Formula & System & Functional & Remark & Core-level Ta 4f7/2 binding energy (from the Fermi level, calibrated to one measured line) [eV] & Core-level Ta 4f7/2 binding-energy shift (relative to the substrate's own line) [eV] \\
\hline
bare Ta(110) & surface Ta atom (bonded to 10 Ta, and to Cl of the adsorbate; 0.1 Å above the adsorbate-free surface's top heavy atom; one of 6 alike) beside reacted Cl2 (split into 2 × Cl (on Ta)), coverage 0.81 per nm² & RPBE ΔSCF on r2SCAN+rVV10 geometries & other products may be lower & 22.03 & 0.46 \\